{"compound": "In2Ga2SSe3", "space_group": "P3m1", "method": "PBE+D3(BJ)", "ΔE_f [eV/atom]": -0.53}
{"compound": "Hf₂VN₃", "space_group": "I4/mmm, No. 139", "method": "GGA-PBE", "remark": "doubtful", "ΔE_f [eV/atom]": -1.41}
{"compound": "ordered Cd₀.₅Zn₀.₅Te", "space_group": "P3m1, No. 156", "method": "SCAN", "remark": "doubtful: it includes the strain energy of another functional's geometry", "ΔE_f [eV/atom]": -0.46}
{"compound": "ordered WS₀.₅Se₁.₅", "space_group": "P6̄m2, No. 187", "system": "P-6m2 order with 20% unlike pairs", "method": "PET-OMAD-S+D3(BJ) (machine-learned potential)", "ΔE_f [eV/atom]": -0.68}
{"compound": "ordered Sr₀.₅Ca₀.₅SnO₃", "space_group": "P4/mmm, No. 123", "method": "GGA-PBE", "ΔE_f [eV/atom]": -2.12}
{"compound": "Sc2Mg", "space_group": "P63/mmc", "method": "GGA-PBEsol", "ΔE_f [eV/atom]": 0.05}
{"compound": "ordered PbSnS₁.₅Se₀.₅", "space_group": "Pm, No. 6", "method": "GGA-PBE", "ΔE_f [eV/atom]": -0.50}
{"compound": "AuAlSe₂", "space_group": "P3̄m1, No. 164", "method": "LDA", "ΔE_f [eV/atom]": -0.29}